formula  symmetry  method  principal EFG component V_zz at the Hg site [×10²¹ V/m²]  asymmetry parameter of the electric field gradient at Hg  magnitude of C_Q(Hg) [MHz]  max. NQR freq. (Hg) [MHz]
RbLaHgCl6  P-31c  r2SCAN+rVV10  -1.59  0.00  14.9  7.45